[r²SCAN+rVV10] melt-quenched amorphous Sn0.65In0.21Hf0.14O1.895 (remark: a learned potential made the glass): ρ = 7.164 g/cm3, E = 140 GPa, mean cation coordination number = 6.00, bond length averaged over all bonds = 2.099 Å, energy of formation = -2.05 eV atom⁻¹
[r²SCAN+rVV10] melt-quenched amorphous Ta0.66Hf0.13Si0.12Zr0.09O2.33 (remark: a learned potential made the glass): ρ = 7.045 g/cm3, E = 95.6 GPa, mean cation coordination number = 5.62, bond length averaged over all bonds = 1.965 Å, energy of formation = -3.14 eV atom⁻¹
[r²SCAN+rVV10] melt-quenched amorphous silicon boron calcium oxynitride (B/(Si+B+Ca) = 0.23, Ca/(Si+B+Ca) = 0.07, N/(N+O) = 0.19) (remark: a learned potential made the glass): ρ = 2.373 g/cm3, E = 77.2 GPa, mean cation coordination number = 3.87, bond length averaged over all bonds = 1.682 Å, energy of formation = -2.50 eV atom⁻¹
[r²SCAN+rVV10] melt-quenched amorphous Si0.49S0.51 (remark: a learned potential made the glass): ρ = 1.961 g/cm3, E = 33.2 GPa, average number of nearest neighbors per atom = 2.98, bond length averaged over all bonds = 2.211 Å, energy of formation = -0.406 eV atom⁻¹
[r²SCAN+rVV10] amorphous Ga64In29Sn7 oxide (remark: a learned potential made the glass): ρ = 5.875 g/cm3, E = 116 GPa, mean cation coordination number = 5.02, bond length averaged over all bonds = 1.996 Å, energy of formation = -1.92 eV atom⁻¹
[r²SCAN+rVV10] melt-quenched amorphous Al0.59Y0.28Zr0.13O1.565 (remark: a learned potential made the glass): ρ = 4.130 g/cm3, E = 133 GPa, mean cation coordination number = 5.35, bond length averaged over all bonds = 2.030 Å, energy of formation = -3.47 eV atom⁻¹
[a learned potential] amorphous Al50Si35La15 oxide: ρ = 3.246 g/cm3, number density n = 73.68 atoms/nm³, mean cation coordination number = 4.604
[r²SCAN+rVV10] amorphous Al89Zr11 oxynitride with 20% N (remark: a learned potential made the glass): ρ = 3.471 g/cm3, E = 167 GPa, mean cation coordination number = 4.59, bond length averaged over all bonds = 1.871 Å, energy of formation = -2.85 eV atom⁻¹
[r²SCAN+rVV10] amorphous Ge14Se86 (remark: a learned potential made the glass): ρ = 4.182 g/cm3, E = 12.5 GPa, average number of nearest neighbors per atom = 2.28, bond length averaged over all bonds = 2.370 Å, energy of formation = -0.0363 eV atom⁻¹
[r²SCAN+rVV10] melt-quenched amorphous Zn0.33Si0.3In0.29Hf0.08O1.525 (remark: a learned potential made the glass): ρ = 5.316 g/cm3, E = 86.6 GPa, mean cation coordination number = 4.76, bond length averaged over all bonds = 1.970 Å, energy of formation = -2.32 eV atom⁻¹
[r²SCAN+rVV10] melt-quenched amorphous As0.47Se0.53 (remark: a learned potential made the glass): ρ = 4.409 g/cm3, E = 14.7 GPa, average number of nearest neighbors per atom = 2.47, bond length averaged over all bonds = 2.435 Å, energy of formation = -0.0240 eV atom⁻¹
[r²SCAN+rVV10] melt-quenched amorphous Al0.6Si0.4O1.7 (remark: a learned potential made the glass): ρ = 2.761 g/cm3, E = 109 GPa, mean cation coordination number = 4.30, bond length averaged over all bonds = 1.737 Å, energy of formation = -3.07 eV atom⁻¹